Calculated properties

We ran r2SCAN+rVV10 on monoclinic Ga2Al3O8 in C2/m and found that its electronic density of states near the Fermi level (within about 0.4 eV) is 0.377 states/eV per atom.
We ran BEEF-vdW on nickel replacing niobium (NiNb) in lithium niobite (LiNbO2) (1 in 8) (remark: doubtful: the moment doesn't fit the electron count, so bands are partly filled on this k-mesh) and found that its M_tot per cell is 2.876 μB and its maximum local spin moment is 1.061 μB.
We ran HSE06@PBE on orthorhombic InGaAlN3 in Imm2 and found that its theoretical energy band gap is 2.3 eV.
When a neutral ruthenium-on-copper antisite (RuCu) in trigonal Ba3RuCu2O9 in P-3m1 (30-atom cell, from the pure elements) is calculated with DFT (r2SCAN), the energy of formation is -3.2 eV.
We ran hybrid DFT (HSE06) on the (11-20) face of rhombohedral BaSrSeTe in R3m (11.6 Å film) and found that its theoretical energy band gap is 2.3 eV.
We ran DFT (PBEsol) on the (110) surface of AuCu3 in Pmmm (4.3 Å film) (remark: doubtful) and found that its electronic density of states near the Fermi level (within about 0.2 eV) is 0.411 states/eV per atom.
When the (110) face of tetragonal Co2CuAl2 in I4/mmm (4.0 Å film) is calculated with DFT (PBEsol) (remark: doubtful), the electronic density of states near the Fermi level (within about 0.2 eV) is 0.783 states/eV per atom.
We ran hybrid DFT (HSE06) on bismuth replacing tellurium (BiTe) (4-fold site) in orthorhombic BaMgTe2O7 in Ama2 (1 in 12) and found that its theoretical maximum bandgap in the neighbourhood of the Fermi energy is 2.564 eV, its theoretical gap between the highest occupied and lowest unoccupied levels is 1.344 eV, its M_tot per cell is 1 μB and its maximum local spin moment is 0.179 μB.
When rhombohedral BaIr in R-3m is calculated with DFT (r2SCAN), the electronic density of states near the Fermi level (within about 0.2 eV) is 0.769 states/eV per atom, the ⟨vF⟩ is 3.319 10⁵ m/s, the spin polarization ratio near the Fermi energy is -41.20 % and the maximum local spin moment is 0.488 μB.
When the (010) face of monoclinic BiAlTe3 in P21/m (12.4 Å film) is calculated with DFT (LDA) (remark: doubtful: it includes the strain energy of another functional's geometry), the specific surface energy is 0.3 J/m^2.
When lutetium replacing lanthanum (LuLa) in rhombohedral La2Y2Zr3O12 in R-3 (1 in 4) is calculated with SCAN+rVV10, the theoretical maximum bandgap in the neighbourhood of the Fermi energy is 4.602 eV and the theoretical gap between the highest occupied and lowest unoccupied levels is 4.602 eV.
We ran DFT (PBEsol) on Mg substituting for Zn (10-fold site) in LaNi4Zn8 in C2/m (1 in 16) and found that its electronic density of states near the Fermi level (within about 0.4 eV) is 0.563 states/eV per atom.
We ran DFT (r2SCAN) on a neutral nickel-on-germanium antisite (NiGe) (next to 6 Ni and 3 Ta) in hexagonal TaNiGe in P-62m (27-atom cell) and found that its mean radial displacement of the defect's first coordination shell (positive outward) is -0.071 Å and its largest displacement magnitude among host-lattice atoms is 0.220 Å.
When a neutral calcium vacancy (VCa) (site 2 of 4) in orthorhombic Ca6RhPt in Amm2 (24-atom cell, from the pure elements) is calculated with TM (remark: doubtful: it includes the strain energy of another functional's geometry), the energy of formation is 2.0 eV.
We ran DFT (PBEsol) on the (001) face of tetragonal Rb2CdF4 in I4/mmm (6.9 Å film) and found that its ionisation energy is 5.6 eV.
When a neutral lanthanum vacancy (VLa) in tetragonal La2Cu3MnGe4 in P-4m2 (30-atom cell) is calculated with r2SCAN+rVV10, the electronic density of states near the Fermi level (within about 0.4 eV) is 0.364 states/eV per atom, the spin polarization ratio near the Fermi energy is 14.71 %, the M_tot per cell is 11.33 μB and the maximum local spin moment is 3.875 μB.
We ran r2SCAN+D3(BJ) on a sheet of NbW2MoS8 in Pm (2 layers) and found that its electronic density of states near the Fermi level (within about 0.2 eV) is 0.280 states/eV per atom.
We ran PET-OMat-S (machine-learned potential) on triclinic Ag14MnAu in P-1 and found that its shear sound speed (polycrystalline) is 1.488 km s⁻¹ and its Debye temperature (elastic) is 191.9 K.
When silver replacing palladium (AgPd) (site 1 of 2) in D022 Pd3In (1 in 24) is calculated with optB86b-vdW, the electronic density of states near the Fermi level (within about 0.4 eV) is 0.494 states/eV per atom.
We ran DFT (PBEsol) on the (010) face of orthorhombic Nb3As2P in Imm2 (5.1 Å film) and found that its specific surface energy is 2.8 J/m^2.
We ran r2SCAN+D3(BJ) on a neutral interstitial lithium atom (Li_i) in trigonal HfNbPtS6 in P3m1 (36-atom cell, from the pure elements) and found that its energy of formation is -2.1 eV.
We ran optB88-vdW on a neutral interstitial copper atom (Cu_i) in monoclinic Hf2Ti2S5Se3 in Pm (24-atom cell, from the pure elements) (remark: doubtful: it includes the strain energy of another functional's geometry) and found that its energy of formation is 0.3 eV.
We ran SCAN+rVV10 on tetragonal AgAuInBSe4 in I-4 and found that its formation energy is -0.2 eV atom⁻¹.
When the (100) face of tetragonal RaPo3 in P4/mbm (8.2 Å film) is calculated with hybrid DFT (HSE06), the ionisation energy is 5.3 eV.
When the (001) face of tetragonal ZrCd in P4/nmm (8.9 Å film) is calculated with DFT (r2SCAN), the electronic density of states near the Fermi level (within about 0.2 eV) is 1.403 states/eV per atom.
We ran BLYP on the (100) surface of CuZrP2 in P4/nmm (8.9 Å film) (remark: doubtful) and found that its electronic density of states near the Fermi level (within about 0.2 eV) is 0.376 states/eV per atom.
We ran DFT (r2SCAN) on Co3Cu4 in R3 (remark: doubtful: it includes the strain energy of another functional's geometry) and found that its formation energy is 0.1 eV atom⁻¹.
We ran hybrid DFT (HSE06) on a (100) film of YRh2Ga2 (about 8 Å thick (on the ordered crystal's own axes), with Ge for the outermost Ga) and found that its theoretical energy band gap is 0.0 eV.
We ran mTASK on monoclinic TaSn3Te4S2Se2 in Pm and found that its reflectance at 589 nm is 27.41 %, its real refractive index (589 nm) is 2.775, its 589 nm extinction coefficient is 1.020, its real refractive index (193 nm) is 1.950 and its 193 nm extinction coefficient is 2.136.
We ran hybrid DFT (HSE06) on beryllium replacing cadmium (BeCd) in chalcopyrite cadmium germanium arsenide (1 in 8) (remark: doubtful: it includes the strain energy of another functional's geometry) and found that its ΔE_sub is 0.3 eV.
We ran PET-MAD-S 1.6 (machine-learned potential) on trigonal Au3CuIn2Sn6 in P-3m1 and found that its compression modulus is 61 GPa.
We ran hybrid DFT (HSE06) on B2 IrAl in Pm-3m and found that its electronic density of states near the Fermi level (within about 0.4 eV) is 0.184 states/eV per atom.